First-principles data

crystal & case & theory & remark & mean distance moved by the anions relative to the cations [Å] & effective charge of an anion over its travel [e] \\
\hline
ZrO₂:Sc (Pca2₁, 6.25% cation-site substitution, 1.56% of O sites vacant for charge balance) & film orientation (001), biaxial strain -1%, one Zr₃₀Sc₂O₆₃ SQS, switching path: uniform, via Pbcm, oxygen through the cation planes & r2SCAN+rVV10 & - & 0.703 & -1.98 \\
HfO₂:Dy (Pca2₁, 12.5% cation-site substitution, 3.12% of O sites vacant for charge balance) & 0 GPa, one Hf₂₈Dy₄O₆₂ quasirandom supercell, spatially uniform +P to −P switching, tetragonal pathway & r2SCAN+rVV10 & - & 0.412 & -1.99 \\
Ga,Ta-codoped polar orthorhombic Hf₀.₅Zr₀.₅O₂ (Pca2₁) with 12.5% Ga and 12.5% Ta on the cation sites & zero stress, single Hf₁₂Zr₁₂Ga₄Ta₄O₆₄ SQS cell, homogeneous polarization switching with polar and spacer layers interchanged & r2SCAN+rVV10 & - & 0.447 & -1.94 \\
wurtzite AlN with 16.7% In on the cation sublattice, the In atoms occupying only every other basal plane & unstressed, Al₄₀In₈N₄₈ simulation cell, collective (uniform) polarization switching through a layered hexagonal intermediate structure & r2SCAN+rVV10 & - & 1.233 & -2.97 \\
polar orthorhombic (Pca21) Hf₀.₅Zr₀.₅O₂ with N on 6.25% of the anion sites and compensating vacancies on 3.12% of the O sites & zero stress, single Hf₁₆Zr₁₆O₅₈N₄ SQS cell, homogeneous polarization switching with polar and spacer layers interchanged & r2SCAN+rVV10 & - & 0.485 & -2.02 \\
orthorhombic (oIII, Pca2_1) Hf₀.₇₅Zr₀.₂₅O₂ with 3.12% of its oxygen sites left vacant without charge compensation & 0 GPa, one Hf₂₄Zr₈O₆₂ quasirandom supercell, spatially uniform +P to −P switching, tetragonal pathway & r2SCAN+rVV10 & - & 0.604 & -1.95 \\
HfO₂:Sr (Pca2₁, 3.12% cation-site substitution, 1.56% of O sites vacant for charge balance) & 0 GPa, one Hf₃₁SrO₆₃ quasirandom supercell, spatially uniform +P to −P switching, cross-plane oxygen motion through Pbcm & r2SCAN+rVV10 & - & 0.683 & -2.04 \\
polar orthorhombic (Pca21) Hf0.5Zr0.5O2 with Y on 12.5% of the cation sites and Ta on 12.5% of the cation sites & stress-free, one quasi-random Hf12Zr12Y4Ta4O64 cell, uniform polarization reversal with the polar and spacer layers swapping roles & r2SCAN+rVV10 & - & 0.567 & -1.96 \\
polar orthorhombic (Pca21) HfO2 with Sc on 6.25% of the cation sites, compensating vacancies on 1.56% of the O sites and uncompensated vacancies on 1.56% of the O sites & stress-free, one quasi-random Hf30Sc2O62 cell, uniform polarization reversal with oxygen crossing the cation planes, through Pbcm & r2SCAN+rVV10 & - & 0.707 & -2.03 \\
Si-doped polar orthorhombic HfO₂ (Pca2₁) with Si on 6.25% of cation sites & (111) film, +2% biaxial strain, Hf₃₀Si₂O₆₄ SQS cell, homogeneous polarization switching with polar and spacer layers interchanged & r2SCAN+rVV10 & the polar phase is strongly distorted & 0.333 & -1.88 \\
polar orthorhombic (Pca21) ZrO2 with Ti on 6.25% of the cation sites & (111) film at -2% biaxial strain, one quasi-random Zr30Ti2O64 cell, uniform polarization reversal through the tetragonal structure & r2SCAN+rVV10 & - & 0.598 & -1.98 \\
Ca,Ta-codoped polar orthorhombic ZrO₂ (Pca2₁) with 3.12% Ca and 6.25% Ta on the cation sites & 0 GPa, one Zr₂₉Ta₂CaO₆₄ quasirandom supercell, spatially uniform +P to −P switching, cross-plane oxygen motion through Pbcm & r2SCAN+rVV10 & - & 0.695 & -2.02 \\
cation-deficient wurtzite AlN with 4.17% of cation sites vacant to compensate Ge on 12.5% of cation sites & zero stress, single Al₄₀Ge₆N₄₈ SQS, homogeneous polarization switching via the nonpolar h-BN-like phase & r2SCAN+rVV10 & - & 1.181 & -2.99 \\
wurtzite GaN with La on 8.33% of the cation sites & (0001) film at 0% biaxial strain, one quasi-random Ga44La4N48 cell, uniform polarization reversal through the layered hexagonal structure & r2SCAN+rVV10 & - & 1.273 & -2.97 \\
Ca-doped polar orthorhombic (Pca2_1) Hf₀.₅Zr₀.₅O₂ with Ca on 3.12% of cation sites, compensating vacancies on 1.56% and uncompensated vacancies on 1.56% of the O sites & 0 GPa, one Zr₁₆Hf₁₅CaO₆₂ quasirandom supercell, spatially uniform +P to −P switching, tetragonal pathway & r2SCAN+rVV10 & - & 0.531 & -1.98 \\
Hf₀.₅Zr₀.₅O₂:La (Pca2₁, 6.25% cation-site substitution, 1.56% of O sites vacant for charge balance) & Hf₁₅Zr₁₅La₂O₆₃ SQS (one configuration), (111) film strained biaxially by -1%, collective polarization reversal, o-t-o path & r2SCAN+rVV10 & the tetragonal structure is distorted & 0.532 & -1.96 \\